DFT results

| Compound | Case | Functional | Remark | Lowest principal value of the elastic dipole (positive if it expands the crystal) (charge -1, Fermi level at the valence band top) [eV] | Middle principal value of the elastic dipole (positive if it expands the crystal) (charge -1, Fermi level at the valence band top) [eV] | Highest principal value of the elastic dipole (positive if it expands the crystal) (charge -1, Fermi level at the valence band top) [eV] |
|---|---|---|---|---|---|---|
| bixbyite Y$_2$O$_3$ | $\mathrm{F_{O}}$–$\mathrm{F_{O}}$ pair, minimum-energy configuration at every charge state | DD-r2SCAN | the supercell may bias an open shell's anisotropy; not checked against measurements | 8.0 | 9.9 | 11.1 |